Compound; Symmetry; System; Method; Remark; Result
K3MoF7; Cm, no. 8; -; r2SCAN+U; without LO-TO splitting; ω_max(Γ) 540 1/cm
o-P2O5; -; hole carriers; HSE06+SOC; The holes are so heavy that they may hop rather than move in bands, which the calculation assumes; "thermopower at 900 K for a doping level of 1e+18 cm⁻³ 911 μV/K; thermopower at 900 K for a doping level of 1e+19 cm⁻³ 712 μV/K; thermopower at 900 K for a doping level of 1e+20 cm⁻³ 514 μV/K; thermopower at 900 K for a doping level of 1e+21 cm⁻³ 317 μV/K"
Sr2ThH8; Immm; -; r2SCAN; -; "max. phonon frequency 1320 1/cm; ⟨ω_ph⟩ 672 1/cm; Debye temperature from the mean phonon frequency 1289 K; maximum phonon gap 309 1/cm; zero-point vibrational energy (ZPVE) 125.0 meV per atom; constant-volume specific heat capacity at 298 K 0.316 J/g·K"
YAg3Se3; R-3, no. 148; -; HSE06+SOC; -; "a-axis Seebeck coefficient α_a (undoped, T = 900 K) -551 μV/K; undoped c-axis Seebeck coefficient at 900 K -516 μV/K"
AsPO5; P2_12_12_1, no. 19; hole carriers; HSE06+SOC; The holes are so heavy that they may hop rather than move in bands, which the calculation assumes; "thermopower at 600 K for a doping level of 1e+18 cm⁻³ 807 μV/K; thermopower at 600 K for a doping level of 1e+19 cm⁻³ 609 μV/K; thermopower at 600 K for a doping level of 1e+20 cm⁻³ 410 μV/K; thermopower at 600 K for a doping level of 1e+21 cm⁻³ 208 μV/K"
ScAsO4; Cmcm; -; r2SCAN; -; constant-volume specific heat capacity at 298 K 0.584 J/g·K
BaSiTeO6; P312, no. 149; -; r2SCAN; -; "highest linear electro-optical (Pockels) coefficient 1.48 pm/V; maximum electro-optic figure of merit n³r 8.79 pm/V; max. EO figure of merit n³r/ε_r (ε_r parallel to the field) 0.86 pm/V"
ZnC4N6; Pnma, no. 62; electron transport; HSE06+SOC; -; "thermopower at 600 K for a doping level of 1e+18 cm⁻³ -716 μV/K; thermopower at 600 K for a doping level of 1e+19 cm⁻³ -518 μV/K; thermopower at 600 K for a doping level of 1e+20 cm⁻³ -321 μV/K; thermopower at 600 K for a doping level of 1e+21 cm⁻³ -136 μV/K"